Calculated properties

Formula  Theory  Remark  Result
single Ni adatom on monolayer WSe2 under 3% of biaxial tension  transition-state theory on HSE06//r²SCAN+rVV10 with r²SCAN+rVV10's prefactor  the same calculation in r2SCAN+rVV10 missed its lab check on barriers; the adatom is metastable, as it's lower once it enters or rearranges the surface  hopping rate per path in the easiest direction at 25 °C 0.0018 s⁻¹; hopping rate per path in the easiest direction at 100 °C 2.3 s⁻¹; hopping rate per path in the easiest direction at 250 °C 8100 s⁻¹; hopping rate per path in the easiest direction at 400 °C 740000 s⁻¹
a single Pt adatom on Cu(100) under 1.5% of biaxial compression  transition-state theory on PBEsol with r²SCAN+rVV10's prefactor  not checked against measurements  hopping rate per path in the easiest direction at 25 °C 0.00011 s⁻¹; hopping rate per path in the easiest direction at 100 °C 0.22 s⁻¹; hopping rate per path in the easiest direction at 250 °C 1200 s⁻¹; hopping rate per path in the easiest direction at 400 °C 150000 s⁻¹
isolated W(ads) on biaxially strained Ta(110) (ε = −3%, compressive)  transition-state theory on PBEsol with r²SCAN+rVV10's prefactor  not checked against measurements  hopping rate per path in the easiest direction at 25 °C 0.92 s⁻¹; hopping rate per path in the easiest direction at 100 °C 280 s⁻¹; hopping rate per path in the easiest direction at 250 °C 190000 s⁻¹; hopping rate per path in the easiest direction at 400 °C 7e+06 s⁻¹
isolated Zr adatom on Nb(110)  transition-state theory on r²SCAN+rVV10  this method missed its lab check on barriers; only a scale, as the barrier is under 3 kT  hopping rate per path in the easiest direction at 400 °C 1e+11 s⁻¹
isolated N adatom on W(211)  transition-state theory on PBEsol  the same calculation in r2SCAN+rVV10 missed its lab check on barriers  hopping rate per path in the easiest direction at 25 °C 0.12 s⁻¹; hopping rate per path in the easiest direction at 100 °C 75 s⁻¹; hopping rate per path in the easiest direction at 250 °C 120000 s⁻¹; hopping rate per path in the easiest direction at 400 °C 6.9e+06 s⁻¹